First-principles data

Task: estimate the HSE06 result for W2Re (Cmmm).
Answer: cell volume per atom 15 Å3/atom

Q: What does r²SCAN give for Nb1 O5 V1 (Ama2) (+3.6% (001) biaxial strain, out-of-plane dimension fixed)?
A: The lowest optical phonon frequency at Γ (imaginary shown as negative) is 93.11 1/cm, the mean electronic dielectric constant ε∞ is 3.356 and the static refractive index n(0) averaged over directions is 1.832.

Q: What does HSE06 give for WO3 (P-421m) (remark: doubtful: two programs disagree under PBEsol)?
A: The computed lowest direct bandgap is 2.596 eV.
As measured, WO3 (P21/c) has a smallest direct gap of 3.5 eV (direct optical gap, photoelectrochemical).

Task: estimate the PET-OMat-S (machine-learned potential) result for Lu2 Ni1 Si2 Zn1 (Pmm2).
Answer: cell volume per atom 18 Å3/atom

Task: estimate the r²SCAN result for Br1 Lu1 Mo1 O4 (P-1).
Answer: lowest optical phonon frequency at Γ (imaginary shown as negative) 49.68 1/cm

Task: estimate the GGA-PBEsol result for Li1 Rh1 S2 (R-3m).
Answer: computed lowest direct bandgap 0.947 eV

Task: estimate the LDA result for barium hexafluorostannate (BaSnF6) (R-3).
Answer: heat of formation -3.4 eV per atom

Q: What does PET-OMat-S (machine-learned potential) give for Al1 Pd2 Sb1 Zr2 (I-42d)?
A: The lowest optical phonon frequency at Γ (imaginary shown as negative) is 106.5 1/cm.

Task: estimate the r²SCAN result for Au2 Cu1 Sb1 Se4 (I-42m).
Answer: cell volume per atom 25 Å3/atom

Task: estimate the r²SCAN result for Au1 Bi1 In1 (F-43m).
Answer: crystallographic density Dx 10.81 g cm⁻³, mean NN distance 2.962 Å, unit-cell edge length a 6.841 Å and average nearest-neighbor distance at the 4-coordinate Bi site 2.962 Å

Task: estimate the WC result for Ga1 In1 Sb1 (P6_3/mmc) (remark: doubtful: it includes the strain energy of another functional's geometry).
Answer: ΔE_mix vs. P63/mmc In2Sb and P63/mmc Ga2Sb 4.254 meV/atom

Q: What does LAK give for Ba2 Cd1 O6 Ru1 (C2/m)?
A: The net spin moment is 0.2 Bohr magnetons per atom.

Q: What does PET-MAD-S 1.6 (machine-learned potential) give for C2 In2 W1 Zr3 (P3m1)?
A: The heat of formation is -0.6 eV per atom.

Q: What does LDA give for MnCo2FeN (P4/mmm)?
A: The N(E) within ~0.2 eV of EF is 1.001 states/eV per atom, the near-EF spin polarization is -2.92 % and the largest local spin magnetic moment μ_spin is 2.841 Bohr magnetons.

Q: What does LDA give for InB3N4 (Pm) (remark: doubtful: the gap is so narrow that the bands may be crossed or inverted)?
A: The computed lowest direct bandgap is 0.141 eV.

Q: What does r²SCAN give for Cu1 Eu1 Ge3 (I4mm)?
A: The heat of formation is -0.4 eV per atom.

Q: What does HISS give for Mo2 Nb1 (Cmmm)?
A: The computed band gap Eg is 0.0 eV.

Q: What does PBEsol+SOC give for Cu1 Ir2 Nb1 (P4/mmm)?
A: The N(E) within ~0.2 eV of EF is 0.250 states/eV per atom.

Task: estimate the GGA-PBEsol result for infinite-layer SrCuO2 (biaxially strained by -0.8% in the (001) plane).
Answer: lowest optical phonon frequency at Γ (imaginary shown as negative) 148.9 1/cm

Task: estimate the r²SCAN result for Ga1 N6 Sc2 Y3 (P3m1) (keeping the Y3Sc2InN6 lattice).
Answer: computed band gap Eg 0.8 eV

Q: What does r²SCAN give for Au3Ag (I4/mmm)?
A: The basal-plane resistivity scaling figure of merit (ρ0λ) is 9.900 10⁻¹⁶ Ω m² and the ρ0λ along c is 9.262 10⁻¹⁶ Ω m².

Q: What does HSE06 give for Sr2NbO4 (I4/mmm) (remark: without LO-TO splitting)?
A: The highest Γ-point phonon frequency is 611 1/cm.

Task: estimate the r2SCAN+D4 result for Ag4 Cl5 Na1 (I4/mmm).
Answer: computed lowest direct bandgap 2.992 eV

Q: What does r²SCAN give for Ag1 S1 Se1 Y1 (P3m1) ((3,3) superlattice)?
A: The heat of formation is -1.5 eV per atom.